First-principles data

With binary-encounter-Bethe (BEB) theory on G0W0 levels//ωB97X-D3(BJ), we obtain for gaseous SnCl2Br2 (name: dibromodichlorotin) (remark: this method missed its lab check) a peak value of the total electron ionisation cross-section Q$_{ion}$ of 18.2 Å². With binary-encounter-Bethe (BEB) theory on G0W0 levels//ωB97X-D3(BJ), we obtain for gaseous Ru(allyl)2(cod) (name: bis(allyl)(1,5-cyclooctadiene)ruthenium) (remark: not checked against measurements) a peak value of the total electron ionisation cross-section Q$_{ion}$ of 47.3 Å² and an electron impact energy at maximum σ$_{ion}$ of 70 eV. Calculations on gaseous Sc(OMe)3 (name: trimethoxoscandium) with binary-encounter-Bethe (BEB) theory on G0W0 levels//ωB97X-D3(BJ) (remark: not checked against measurements) yield a peak value of the total electron ionisation cross-section Q$_{ion}$ of 18.9 Å² and an electron impact energy at maximum σ$_{ion}$ of 81 eV. With binary-encounter-Bethe (BEB) theory on G0W0 levels//ωB97X-D3(BJ), we obtain for gaseous ZnCl(acac) (name: (acetylacetonato)chlorozinc) (remark: this method missed its lab check) a peak value of the total electron ionisation cross-section Q$_{ion}$ of 20.6 Å². Calculations on gaseous Ir(MeCp)(C4H6) (name: (butadiene)(methylcyclopentadienyl)iridium) with binary-encounter-Bethe (BEB) theory on G0W0 levels//ωB97X-D3(BJ) (remark: not checked against measurements) yield a peak value of the total electron ionisation cross-section Q$_{ion}$ of 34.4 Å² and an electron impact energy at maximum σ$_{ion}$ of 70 eV. With binary-encounter-Bethe (BEB) theory on G0W0 levels//ωB97X-D3(BJ), we obtain for gaseous SiH3Cl (name: chlorosilane) (remark: this method missed its lab check) a peak value of the total electron ionisation cross-section Q$_{ion}$ of 7.80 Å². With binary-encounter-Bethe (BEB) theory on G0W0 levels//ωB97X-D3(BJ), we obtain for gaseous CF3 (name: trifluoromethyl radical) (remark: this method missed its lab check) a peak value of the total electron ionisation cross-section Q$_{ion}$ of 5.06 Å². With binary-encounter-Bethe (BEB) theory on G0W0 levels//ωB97X-D3(BJ), we obtain for gaseous CoCp(CO)(CNMe) (name: carbonyl(cyclopentadienyl)(methyl isocyanide)cobalt) (remark: not checked against measurements) a peak value of the total electron ionisation cross-section Q$_{ion}$ of 26.8 Å² and an electron impact energy at maximum σ$_{ion}$ of 83 eV. With binary-encounter-Bethe (BEB) theory on Hartree-Fock orbitals with an ωB97M-V threshold, we obtain for gaseous Al(nBu)Cl2 (name: butyldichloroaluminium) (remark: this method missed its lab check) a peak value of the total electron ionisation cross-section Q$_{ion}$ of 18.9 Å². With binary-encounter-Bethe (BEB) theory on Hartree-Fock orbitals with an ωB97M-V threshold, we obtain for gaseous InMe2(AsH3) (name: (arsine)dimethylindium) (remark: this method missed its lab check) a peak value of the total electron ionisation cross-section Q$_{ion}$ of 15.9 Å². Calculations on gaseous Mo(iPrCp) (name: (isopropylcyclopentadienyl)molybdenum) with binary-encounter-Bethe (BEB) theory on G0W0 levels//ωB97X-D3(BJ) (remark: not checked against measurements) yield a peak value of the total electron ionisation cross-section Q$_{ion}$ of 29.0 Å² and an electron impact energy at maximum σ$_{ion}$ of 67 eV. Calculations on gaseous MgMeCl (name: chloro(methyl)magnesium) with binary-encounter-Bethe (BEB) theory on Hartree-Fock orbitals with an ωB97M-V threshold (remark: this method missed its lab check) yield a peak value of the total electron ionisation cross-section Q$_{ion}$ of 9.15 Å². With binary-encounter-Bethe (BEB) theory on G0W0 levels//ωB97X-D3(BJ), we obtain for gaseous SeMe(SiH3) (name: methyl(silyl)selenium) (remark: this method missed its lab check) a peak value of the total electron ionisation cross-section Q$_{ion}$ of 12.5 Å². With binary-encounter-Bethe (BEB) theory on G0W0 levels//ωB97X-D3(BJ), we obtain for gaseous IrH(CO)4 (name: tetracarbonylhydridoiridium) (remark: not checked against measurements) a peak value of the total electron ionisation cross-section Q$_{ion}$ of 18.2 Å² and an electron impact energy at maximum σ$_{ion}$ of 87 eV. With binary-encounter-Bethe (BEB) theory on G0W0 levels//ωB97X-D3(BJ), we obtain for gaseous SiMe(NCO) (name: (isocyanato)(methyl)silicon) (remark: this method missed its lab check) a peak value of the total electron ionisation cross-section Q$_{ion}$ of 11.2 Å². Calculations on gaseous FeCpCl(CO) (name: carbonylchloro(cyclopentadienyl)iron) with binary-encounter-Bethe (BEB) theory on G0W0 levels//ωB97X-D3(BJ) (remark: not checked against measurements; a ground state's spin is unsure) yield a peak value of the total electron ionisation cross-section Q$_{ion}$ of 21.4 Å² and an electron impact energy at maximum σ$_{ion}$ of 83 eV. With binary-encounter-Bethe (BEB) theory on G0W0 levels//ωB97X-D3(BJ), we obtain for gaseous La(iPr-fmd) (name: (N,N'-diisopropylformamidinato)lanthanum) (remark: not checked against measurements; a ground state's spin is unsure) a peak value of the total electron ionisation cross-section Q$_{ion}$ of 33.2 Å² and an electron impact energy at maximum σ$_{ion}$ of 64 eV. Calculations on gaseous MoCpMe2 (name: (cyclopentadienyl)dimethylmolybdenum) with binary-encounter-Bethe (BEB) theory on G0W0 levels//ωB97X-D3(BJ) (remark: not checked against measurements; a ground state's spin is unsure) yield a peak value of the total electron ionisation cross-section Q$_{ion}$ of 25.7 Å² and an electron impact energy at maximum σ$_{ion}$ of 68 eV. Calculations on gaseous BCl2(OMe) (name: dichloro(methoxy)borane) with binary-encounter-Bethe (BEB) theory on G0W0 levels//ωB97X-D3(BJ) (remark: this method missed its lab check) yield a peak value of the total electron ionisation cross-section Q$_{ion}$ of 12.7 Å². With binary-encounter-Bethe (BEB) theory on G0W0 levels//ωB97X-D3(BJ), we obtain for gaseous AlH2(SH) (name: dihydrido(sulfanyl)aluminium) (remark: this method missed its lab check) a peak value of the total electron ionisation cross-section Q$_{ion}$ of 8.37 Å². With binary-encounter-Bethe (BEB) theory on G0W0 levels//ωB97X-D3(BJ), we obtain for gaseous Zr(OiPr)3 (name: triisopropoxozirconium) (remark: not checked against measurements) a peak value of the total electron ionisation cross-section Q$_{ion}$ of 37.5 Å² and an electron impact energy at maximum σ$_{ion}$ of 76 eV. With binary-encounter-Bethe (BEB) theory on G0W0 levels//ωB97X-D3(BJ), we obtain for gaseous PdCpF (name: (cyclopentadienyl)fluoropalladium) (remark: not checked against measurements; a ground state's spin is unsure) a peak value of the total electron ionisation cross-section Q$_{ion}$ of 18.6 Å² and an electron impact energy at maximum σ$_{ion}$ of 82 eV. Calculations on gaseous Rh(C2H4)2 (name: bis(ethylene)rhodium) with binary-encounter-Bethe (BEB) theory on G0W0 levels//ωB97X-D3(BJ) (remark: not checked against measurements) yield a peak value of the total electron ionisation cross-section Q$_{ion}$ of 20.4 Å² and an electron impact energy at maximum σ$_{ion}$ of 70 eV. Calculations on gaseous Mo(NtBu)Me (name: (tert-butylimido)(methyl)molybdenum) with binary-encounter-Bethe (BEB) theory on G0W0 levels//ωB97X-D3(BJ) (remark: not checked against measurements) yield a peak value of the total electron ionisation cross-section Q$_{ion}$ of 24.0 Å² and an electron impact energy at maximum σ$_{ion}$ of 70 eV. Calculations on gaseous TaCl4(NEt2) (name: tetrachloro(diethylamido)tantalum) with binary-encounter-Bethe (BEB) theory on G0W0 levels//ωB97X-D3(BJ) (remark: not checked against measurements) yield a peak value of the total electron ionisation cross-section Q$_{ion}$ of 32.0 Å² and an electron impact energy at maximum σ$_{ion}$ of 70 eV. With binary-encounter-Bethe (BEB) theory on G0W0 levels//ωB97X-D3(BJ), we obtain for gaseous ZrCl3Br (name: bromotrichlorozirconium) (remark: not checked against measurements) a peak value of the total electron ionisation cross-section Q$_{ion}$ of 18.1 Å² and an electron impact energy at maximum σ$_{ion}$ of 68 eV. With binary-encounter-Bethe (BEB) theory on G0W0 levels//ωB97X-D3(BJ), we obtain for gaseous Bi(SiH3) (name: (silyl)bismuth) (remark: this method missed its lab check) a peak value of the total electron ionisation cross-section Q$_{ion}$ of 10.6 Å². With binary-encounter-Bethe (BEB) theory on Hartree-Fock orbitals with an ωB97M-V threshold, we obtain for gaseous InCl(OH2) (name: aquachloroindium) (remark: this method missed its lab check) a peak value of the total electron ionisation cross-section Q$_{ion}$ of 9.74 Å². With binary-encounter-Bethe (BEB) theory on G0W0 levels//ωB97X-D3(BJ), we obtain for gaseous AlMe2F (name: fluorodimethylaluminium) (remark: this method missed its lab check) a peak value of the total electron ionisation cross-section Q$_{ion}$ of 10.1 Å². Calculations on gaseous AlF2Cl (name: chlorodifluoroaluminium) with binary-encounter-Bethe (BEB) theory on Hartree-Fock orbitals with an ωB97M-V threshold (remark: this method missed its lab check) yield a peak value of the total electron ionisation cross-section Q$_{ion}$ of 6.76 Å². With binary-encounter-Bethe (BEB) theory on Hartree-Fock orbitals with an ωB97M-V threshold, we obtain for gaseous SbCl4 (name: antimony tetrachloride) (remark: this method missed its lab check) a peak value of the total electron ionisation cross-section Q$_{ion}$ of 15.5 Å². Calculations on gaseous GaMe3(NH3) (name: amminetrimethylgallium) with binary-encounter-Bethe (BEB) theory on Hartree-Fock orbitals with an ωB97M-V threshold (remark: this method missed its lab check) yield a peak value of the total electron ionisation cross-section Q$_{ion}$ of 15.8 Å².